{"formula": "Cs₂FeF₆", "sg": "P3̄m1", "xc": "hybrid DFT (HSE06)", "net magnetic moment [μB per atom]": 0.22}
{"formula": "FeAl₆Si₂", "sg": "P6̄2m", "case": "(101̄0) facet, d_slab = 5.8 Å", "xc": "BEEF-vdW", "net magnetic moment [μB per atom]": 0.10}
{"formula": "Ru₂Co", "sg": "P3̄m1", "case": "(0001) facet, d_slab = 12.6 Å", "xc": "hybrid DFT (HSE06)", "net magnetic moment [μB per atom]": 1.39}
{"formula": "Sc5RhIn4", "sg": "P4/mmm", "case": "(101) surface, 12.5 Å film", "xc": "DFT (r2SCAN)", "remark": "doubtful", "net magnetic moment [μB per atom]": 0.03}
{"formula": "AgMnO₂", "sg": "C2/m", "xc": "DFT-LDA", "remark": "not the ground state", "net magnetic moment [μB per atom]": 0.99}
{"formula": "MnAgAl₂", "sg": "P4/mmm", "case": "(110) facet, d_slab = 9.8 Å", "xc": "MS-B86bl", "net magnetic moment [μB per atom]": 0.73}
{"formula": "CdCo₂F₆", "sg": "P3̄1m", "case": "(112̄0) facet, d_slab = 10.3 Å", "xc": "HISS", "net magnetic moment [μB per atom]": 0.67}
{"formula": "orthorhombic BaVS₃", "case": "(110) facet, d_slab = 23.0 Å", "xc": "DFT (PBEsol)", "net magnetic moment [μB per atom]": 0.10}